{"compound": "bare Co(0001)", "system": "reaction Ru(EtCp)2 → Ru(EtCp)* + EtCp* (Ru(EtCp)2 = bis(ethylcyclopentadienyl)ruthenium) at a full inhibitor layer of trimethoxy(propyl)silane (bound by Si(nPr)(OMe)3 → SiC6H15O3* + ½ H2; 1.4 per nm²), 1.47 nm² cell, gas at 10 Pa", "method": "transition-state theory on rev-vdW-DF2//r2SCAN+rVV10", "remark": "not checked against measurements; from a constrained structure, not a true saddle; with estimated vibrations", "log10 of the rate constant of the reaction from the adsorbed state in s⁻¹ (250 °C)": 4.4}
{"compound": "wz-CoO(0001) with 5.7 bridging OH nm⁻², as a model of the native oxide on cobalt", "system": "reaction O-H* + Ru(EtCp)2 → O-Ru(EtCp)* + EtCpH (Ru(EtCp)2 = bis(ethylcyclopentadienyl)ruthenium) at a full inhibitor layer of butylphosphonic acid (bound by BuPO3H2 → PC4H10O3* + H*; 2.8 per nm²), 1.40 nm² surface unit cell", "method": "HSE06-D3(BJ)//r2SCAN+rVV10", "remark": "not checked against measurements; an unconfirmed saddle", "transition-state energy (relative to the separated reactants) [eV]": 3.63, "activation barrier (from the adsorbed state) [eV]": 4.60, "shift of the transition-state energy by the inhibitor (inhibited less uninhibited surface, each at its best site) [eV]": 2.46}
{"compound": "bare tungsten(110)", "system": "reaction [C4H9S]* + Mo(C6H6)2 → [C4H9S]Mo(C6H6)* + C6H6 at a full inhibitor layer of butanethiol (bound by BuSH → C4H9S* + ½ H2; 6.1 per nm²), less one molecule per cell,, 1.48 nm² surface unit cell", "method": "r2SCAN+rVV10", "remark": "not checked against measurements; a spectator ligand has slipped on or left its metal; a structure isn't fully relaxed; the reference layer relaxed to a lower form", "reaction energy (from the separated reactants to the adsorbed products) [eV]": 0.82}
{"compound": "clean TiN(100) surface", "system": "reaction 2 C2H5S* → C4H10S* + S* at a full inhibitor layer of ethanethiol (bound by EtSH → C2H5S* + ½ H2; 5.0 per nm²), 1.78 nm² surface unit cell", "method": "r2SCAN+rVV10", "remark": "this method missed its lab check on layers' densities and losses; other bonds change too; the products may lie far above their lowest places", "reaction energy (to the adsorbed products) [eV]": 0.15}